DFT results

compound	space group	system	method	remark	result	experiment
monoclinic Li₂WO₃(TeO₃)	P2₁/c, no. 14	-	MS2	-	ΔEf -1.92 eV/atom	-
lanthanum orthoferrite (LaFeO₃)	-	-	B3LYP	-	theoretical smallest direct band-gap energy Eg,dir 3.57 eV	-
NiWO4	P2/c	-	revPBE	the highest of several in any direction	zone-center LO phonon frequency 813 cm⁻¹	-
SrIn2O4	Pnma	on the r2SCAN structure	r2SCAN with independent particles and HSE06's gap, where absorption reaches 1 per μm	by direct transitions alone, 0.31 eV above the indirect gap	theoretical optical gap E_opt 3.78 eV	band gap = 3.6 eV (tunnel structure)